We ran r2SCAN on Be1 Ir5 P1 Ta1 (P4/mmm) and found that its average volume per atom is 13 Å³ per atom.